{"formula": "native cobalt oxide, modelled as wurtzite CoO(0001) with 5.7 bridging OH/nm²", "case": "reaction O-[C6H11]* + MoCl5 → O-MoCl4* + [C6H11]Cl* at a full inhibitor layer of 3-hexyne (bound by hexyne + H* → C6H11*; 2.8 per nm²), less one molecule per cell,, 1.40 nm² cell, gas at 10 Pa", "xc": "transition-state theory on HSE06-D3(BJ)//r2SCAN+rVV10", "remark": "not checked against measurements; an unconfirmed saddle; its electronic state is in doubt; other bonds change too; with estimated vibrations", "log10 of the net rate per site in s⁻¹ at 250 °C, ignoring competing reactions": -17.1, "log10 of the net rate per site in s⁻¹ at 400 °C, ignoring competing reactions": -10.3, "log10 of the net rate per site in s⁻¹ at 550 °C, ignoring competing reactions": -6.1}
{"formula": "bare tungsten(110)", "case": "bis(ethylcyclopentadienyl)ruthenium adsorbed on a full inhibitor layer of aniline (bound by aniline → C6H6N* + ½ H2; 2.7 per nm²), 1.48 nm² cell", "xc": "rev-vdW-DF2//r2SCAN+rVV10", "remark": "not checked against measurements", "molecular ΔE_ads (negative for binding) [eV]": -0.87}